[LDA on r2SCAN+rVV10 geometries] tetragonal P42/nmc HfO₂ (100) film sandwiched between Ru(0001) electrodes under short-circuit conditions, 8 cation planes thick, clamped to the polar phase's lattice, pseudocubic indices, fourfold axis in the plane along the polar phase's long axis, hcp Ru strained to fit the film, abrupt single-domain model (remark: the same calculation in HSE06 missed its lab check; the electrode is strained by up to 6.4%; the film's middle turned polar): electron barrier height averaged over both interfaces = 1.87 eV, valence band offset to the electrode Fermi level, averaged over both interfaces = 2.37 eV
[r2SCAN+rVV10] non-crystalline LaAlO₃, reaction Al-O + NH3 → Al-NH2 + H-O of one molecule with one Al-O bond, one typical bond, r(Al–O) = 1.76 Å, CN(attacked Al) = 4 O, CN(leaving O) = 2 Al + 1 La, θ at O = 120°, 134° relative to the bond (remark: this method missed its lab check on reaction energies; a learned potential made the glass; other bonds change too; the search is unsure in glasses with a metal; the attacked bond doesn't fully break): reaction energy relative to the gas-phase molecule and the pristine glass (negative = exothermic) = 1.23 eV
[ωB97M-V//ωB97X-D3(BJ)] gas-phase ligand exchange Co(Me-amd)2 + Zn(C2H5)2 → Co(Me-amd)(C2H5) + Zn(Me-amd)(C2H5), Me-amd: N,N'-dimethylacetamidinate (remark: not checked against measurements; a ground state's spin is unsure): ΔrH(298 K) = 62.4 kJ mol⁻¹, reaction Gibbs free energy (T = 100 °C, p = 1 bar) = 54.1 kJ mol⁻¹, reaction Gibbs free energy (T = 200 °C, p = 1 bar) = 52.0 kJ mol⁻¹, reaction Gibbs free energy (T = 300 °C, p = 1 bar) = 49.8 kJ mol⁻¹, reaction Gibbs free energy (T = 400 °C, p = 1 bar) = 47.6 kJ mol⁻¹
[r2SCAN on HSE06 geometries] monoclinic HfO2 (P21/c), Ba on Hf's site next to N on O's site, charge +2, spin 1/2, on the O site with 3 Hf at a mean 2.08 Å, about C1 symmetry, nucleus: O with 3 Hf at 2.06 to 2.10 Å, 2.53 Å from the atom with the most spin: nuclear quadrupole coupling constant of ¹⁷O = -0.99 MHz, atomic spin population (Voronoi partitioning) = 0.026 electrons
[rev-vdW-DF2] SiH₂I₂ adsorbed on the silicon-terminated (112) face of tetragonal WSi₂ already carrying 14.5 silicon adatoms per square nanometer, 1.24 nm² surface supercell (remark: the surface itself rearranges; the layer rearranges into a lower form than its reference; an adsorbed state may be short-lived; the search may have missed a lower arrangement of the layer): r(I–Si) within the adsorbate = 2.46 Å, r(Si–H) within the adsorbate = 1.49 Å
[HSE06 hybrid DFT] 3C-SiC (F-43m), Fe on Si's site, 3C polytype, charge +1, spin 1/2, about D2d symmetry, nucleus: Si with 4 C at 1.88 to 1.92 Å, 3.09 Å from the atom with the most spin, mean of 4 alike (remark: the ground state is unsure; may be spin-contaminated): atomic spin population (Voronoi partitioning) = 0.010 electrons, Ns↑ − Ns↓ in the atom's PAW sphere = 0.003 electrons, local p-channel spin population (PAW-sphere projection) = 0.007 electrons, atomic d spin population ρd (PAW sphere) = -0.001 electrons
[r2SCAN meta-GGA] HfB2 (P6/mmm), dissolved Nb, rich limits set by the pure elements or spontaneous vacancies, ignoring other compounds (remark: not checked against measurements; may not be converged with the cell's size; this route is in doubt): Q_int (equilibrium, Hf-rich, from the most stable site) = 15.35 eV, Q_int (equilibrium, B-rich, from the most stable site) = 18.56 eV
[r2SCAN+rVV10] polar orthorhombic Hf₀.₅Zr₀.₅O₂ (space group 29) with cation-site Er at 6.25% and compensating O vacancies on 1.56% of the O sublattice, lattice-matched to the polar phase's (111) plane under -2% biaxial strain, own minimum-energy orientation, cation disorder from a single Hf₁₅Zr₁₅Er₂O₆₃ SQS: effective number of nearest neighbors of O = 3.4, mean bond length around O = 2.126 Å
[r2SCAN+rVV10//rev-vdW-DF2] reaction Al(N(CH3)2)3* → Al(N(CH3)2)2* + N(CH3)2* on Al/Sc-terminated Al3Sc(111) precovered with 2.0 (MeCp) per nm², 2.03 nm² surface supercell (remark: the same calculation in rev-vdW-DF2 missed its lab check on clean surfaces' barriers; the surface itself rearranges): barrier height from the adsorbed reactant to the transition state = 0.54 eV, transition-state energy relative to the gas-phase reactant = -1.07 eV, change in transition-state energy from the clean surface, with both energies relative to the gas = 0.55 eV
[r2SCAN meta-GGA] a-Ga-Zn-O (cation ratio Ga:Zn = 1:1), Zn atom (bonded to 5 O; 3.99 Å from the defect) at an O vacancy with one H 4.0 Å away (charge -1; as H on metal; the missing O was bonded to 2 Ga and 2 Zn; the metals nearest to the vacant site are Ga at 1.3 Å, Zn at 1.8 Å, Zn at 2.1 Å, Zn at 3.2 Å and Zn at 3.4 Å) (remark: such values missed their lab check; a learned potential made the glass; metals trap two of the electrons): C_Q (e²qQ/h) of ⁶⁷Zn = 15.4 MHz, quadrupolar asymmetry = 0.39
[r2SCAN meta-GGA] a-InGaZnO (In:Ga:Zn = 2:1:3), O atom (bonded to 3 In and 2 Zn; to 3 In and 1 Zn without the defect; 3.14 Å from the defect) at an O vacancy (charge +2; the missing O was bonded to 2 In and 2 Zn; nearest metals Zn at 1.8 Å, In at 2.6 Å, Zn at 2.6 Å, In at 2.7 Å and In at 3.4 Å) (remark: not checked against measurements; a learned potential made the glass; includes a lasting rearrangement of the glass; without the cell's charged background, about 0.2 eV higher per unit of positive charge; with the core hole its sign may differ): initial-state chemical shift of the O 1s binding energy from its mean in the defect-free film = -0.53 eV, change in the atom's initial-state O 1s binding energy on introducing the defect = -0.37 eV
[LAK on r2SCAN geometries] amorphous InGaZnO₄ (a-InGaZnO₄), H atom (neighbours Ga at 1.62 Å (which has 2 O), Zn at 1.75 Å (4 O); nearest O at 2.21 and 2.47 Å) at an O vacancy with one H 2.6 Å away (charge -1; as H on metal; the missing O was bonded to 1 In, 1 Ga and 1 Zn; the metals nearest to the vacant site are In at 1.5 Å, Ga at 1.6 Å, Ga at 2.6 Å, Ga at 3.5 Å and Ga at 3.6 Å) (remark: such values missed their lab check, which had only other elements; a learned potential made the glass; the structure isn't a minimum in HSE06; metals trap two of the electrons, and in HSE06 such forms are almost never as stable as charge +1): ²H quadrupole coupling C_Q (eQV_zz/h) = 0.079 MHz, quadrupolar asymmetry = 0.33